{"compound": "zinc-blende AlAs", "space_group": "F-43m", "system": "+1.5% uniaxial strain along [111], other dimensions held", "method": "PBEsol", "m_h* (harmonic average over directions) [m₀]": 0.226, "elastic strain energy [meV atom⁻¹]": 2.164, "longitudinal stress in uniaxial tension (+) or compression (−) [GPa]": 2.061}
{"compound": "ordered Cd0.25Zn0.75S", "space_group": "P3m1", "system": "under uniaxial strain of +2.4% in the [1-100] direction, other dimensions fixed", "method": "PBEsol", "m_h* (harmonic average over directions) [m₀]": 0.456, "elastic strain energy [meV atom⁻¹]": 3.962, "longitudinal stress in uniaxial tension (+) or compression (−) [GPa]": 2.549}
{"compound": "ZnHfO3", "space_group": "R3c", "system": "[11-20]–[0001] shear strain: +4.5%", "method": "PBEsol", "remark": "doubtful", "m_h* (harmonic average over directions) [m₀]": 2.286}
{"compound": "SrCeO3", "space_group": "P3m1", "method": "PW91", "m_h* (harmonic average over directions) [m₀]": 3.049}
{"compound": "ordered GaP0.25As0.75", "space_group": "Amm2", "system": "-1.5% equibiaxial strain in (001)", "method": "PBEsol+SOC", "m_h* (harmonic average over directions) [m₀]": 0.106}
{"compound": "Ba2PbHfO6", "space_group": "Fm-3m", "method": "PBE", "remark": "doubtful", "m_h* (harmonic average over directions) [m₀]": 1.234}
{"compound": "Cu2Cd3Sn3O8", "space_group": "C2", "method": "LDA", "m_h* (harmonic average over directions) [m₀]": 1.113}
{"compound": "Cu8O2SeS", "space_group": "F-43m", "method": "rev-vdW-DF2", "m_h* (harmonic average over directions) [m₀]": 0.383}
{"compound": "GeBi2Te4", "system": "two-dimensional crystal, -1% uniaxial strain along the shortest lattice vector", "method": "r2SCAN", "m_h* (harmonic average over directions) [m₀]": 0.477, "elastic strain energy [meV atom⁻¹]": 0.645, "σ_2D (uniaxial, tensile positive) [N/m]": -0.837}
{"compound": "MoSeTe", "space_group": "P-6m2", "method": "PBE+D3(BJ)", "m_h* (harmonic average over directions) [m₀]": 0.788, "VRH shear modulus G [GPa]": 41.09, "VRH Young's modulus [GPa]": 97.91, "elastic stiffness c11 [GPa]": 160.8, "elastic stiffness c12 [GPa]": 35.31}
{"compound": "Zn2SeTe", "space_group": "P3m1", "method": "PBE", "m_h* (harmonic average over directions) [m₀]": 0.195}
{"compound": "Na2Zn2O3", "space_group": "P43212", "system": "-1% equibiaxial strain in (100)", "method": "PBEsol", "m_h* (harmonic average over directions) [m₀]": 0.922, "elastic strain energy [meV atom⁻¹]": 1.057, "mean in-plane stress (negative in compression) [GPa]": -1.174}
{"compound": "Ga7P4As2Sb", "space_group": "Cm", "method": "PBE", "remark": "doubtful", "m_h* (harmonic average over directions) [m₀]": 0.165}
{"compound": "ordered PbS0.5Se0.5", "system": "two-dimensional crystal", "method": "r2SCAN", "remark": "doubtful", "m_h* (harmonic average over directions) [m₀]": 0.141}
{"compound": "ordered Mg0.8Cd0.2Te", "space_group": "R3m", "method": "PBE", "m_h* (harmonic average over directions) [m₀]": 0.384}
{"compound": "WMo3Te8", "space_group": "Imm2", "system": "at 1.5 GPa", "method": "r2SCAN", "m_h* (harmonic average over directions) [m₀]": 1.300}
{"compound": "TaNb2AsO10", "space_group": "Pm", "system": "pressure: 2.5 GPa", "method": "RPBE", "remark": "doubtful", "m_h* (harmonic average over directions) [m₀]": 6.512}
{"compound": "SnSiO4", "space_group": "C2", "method": "LDA", "remark": "doubtful", "m_h* (harmonic average over directions) [m₀]": 5.774}
{"compound": "MgO", "space_group": "Fm-3m", "system": "+2.4% equibiaxial strain in (001)", "method": "GLLB-SC", "m_h* (harmonic average over directions) [m₀]": 1.055}
{"compound": "ordered Sn0.75Si0.25C", "space_group": "P-43m", "method": "PBEsol", "m_h* (harmonic average over directions) [m₀]": 0.500}
{"compound": "Ga4Al4P7As", "space_group": "P3m1", "method": "GLLB-SC", "m_h* (harmonic average over directions) [m₀]": 0.313}
{"compound": "LiAsO3", "space_group": "R-3c", "system": "+1% equibiaxial strain in (0001)", "method": "RPBE", "remark": "doubtful", "m_h* (harmonic average over directions) [m₀]": 1.622}
{"compound": "Ga3PAs2", "space_group": "P3m1", "system": "pressure: 4 GPa", "method": "PBE", "m_h* (harmonic average over directions) [m₀]": 0.159}
{"compound": "Li2PbHfSe4", "space_group": "Pmm2", "method": "GLLB-SC", "remark": "doubtful", "m_h* (harmonic average over directions) [m₀]": 0.542}
{"compound": "In2NBr", "space_group": "R3m", "system": "pressure: 2 GPa", "method": "PBEsol", "m_h* (harmonic average over directions) [m₀]": 0.833}
{"compound": "SnZnS2", "space_group": "R3m", "method": "LDA", "m_h* (harmonic average over directions) [m₀]": 0.442}
{"compound": "Pb3Zr2SnO9", "space_group": "Pm", "method": "PBEsol", "m_h* (harmonic average over directions) [m₀]": 0.770}
{"compound": "α-Cs3Sb2Cl9", "space_group": "P321", "method": "LDA", "m_h* (harmonic average over directions) [m₀]": 0.913}
{"compound": "SnHfO3", "space_group": "R-3", "system": "+1.5% equibiaxial strain in (0001)", "method": "LDA", "m_h* (harmonic average over directions) [m₀]": 0.639, "elastic strain energy [meV atom⁻¹]": 4.440, "mean in-plane stress (negative in compression) [GPa]": 2.977}
{"compound": "sulvanite-type Cu3TaS4", "method": "PBE", "m_h* (harmonic average over directions) [m₀]": 0.842}
{"compound": "chalcopyrite BeSiAs2", "space_group": "I-42d", "method": "PBE+D2", "m_h* (harmonic average over directions) [m₀]": 0.218}
{"compound": "TiSiO4", "space_group": "P2/c", "system": "pressure: 4 GPa", "method": "rVV10", "remark": "doubtful", "m_h* (harmonic average over directions) [m₀]": 1.649}